## InGaZnO4 (amorphous), O atom (bonded to 2 In and 2 Zn; 3.09 Å from the defect) at an O vacancy (charge +2; the missing O was bonded to 2 In and 2 Zn; nearest metals Zn at 2.2 Å, In at 2.3 Å, In at 2.4 Å, Zn at 2.5 Å and Zn at 3.4 Å)
LAK on r2SCAN geometries results
remark: such values missed their lab check; a learned potential made the glass
quadrupole coupling C_Q of ¹⁷O: -2.66 MHz

## methylated amorphous SiO2 with 2.8 Si-CH3/nm² and 1.4 OH/nm² (model of SiOCH), reaction Co(CO)3(NO) → Co(CO)2(NO)* + CO, 1.45 nm² slab cell, gas phase at 10 Pa
transition-state theory on HSE06-D3(BJ)//r2SCAN+rVV10 results
remark: r2SCAN+rVV10 missed its lab check on sticking probabilities; its electronic state is in doubt; one patch of a glass that a learned potential made; the slab may have a lower form
Arrhenius activation energy of the reaction from the adsorbed state (250 °C): 1.41 eV
log10 of the rate constant of the reaction from the adsorbed state in s⁻¹ (250 °C): -0.1
log10 of the reverse rate constant in s⁻¹ (250 °C): 7.9
log10 of the reaction probability per collision (250 °C): -12.6

## clean monoclinic HfO2(-111) surface, band of the Mo-Cl stretch of Cl bonded to Mo (one mode per cell) at the reacting site after the step MoO2Cl2 → MoO2Cl* + Cl*, computational cell 1.3 nm² in area
r2SCAN+rVV10 results
remark: the product may have lower forms
mean length of the stretching bonds: 2.251 Å
Cartesian force constant between the bond's two atoms (along the bond): 15.0 eV/Å²
share of the named motion in the band: 78 %

## bare Ru(0001), reaction [C4H9S]* + HfCl4 → Cl* + [C4H9S]HfCl3 at a full inhibitor layer of butanethiol (bound by BuSH → C4H9S* + ½ H2; 5.7 per nm²), less one molecule per cell,, 1.57 nm² cell, gas at 10 Pa
transition-state theory on r2SCAN+rVV10 results
remark: not checked against measurements; from a constrained structure, not a true saddle; the separated products may be too high; the top may be a constrained point on the way into the layer; with estimated vibrations
log10 of the net rate per site in s⁻¹, ignoring competing reactions (150 °C): -10.6
log10 of the net rate per site in s⁻¹, ignoring competing reactions (250 °C): -8.5
log10 of the net rate per site in s⁻¹, ignoring competing reactions (350 °C): -7.1